Simulation summary

We ran r2SCAN+rVV10 on the reaction CF3C2H4SH → C3H4F3S* + H* (by S-H scission, opening one of the surface's Si-N bonds) on a-Si3N4 with an areal density of 4.3 per nm² for NH2 and 4.3 per nm² for NH (1.16 nm² periodic slab model) (remark: its edge-sharing tetrahedra may be unusually reactive; one patch of a glass that a learned potential made; the slab has a lower form) and found that its r(H–N) for the bond formed, product structure is 1.01 angstrom and its r(S–Si) for the bond formed, product structure is 2.18 angstrom.

When the reaction SiMe3(NHSiMe3) → hmds* + H* (by N-H scission, with the H going to the surface's N; SiMe3(NHSiMe3) = hexamethyldisilazane) on clean (100) surface of TiN (1.16 nm² periodic slab model) is calculated with r2SCAN+rVV10, the r(H–N) for the bond formed, product structure is 1.04 angstrom.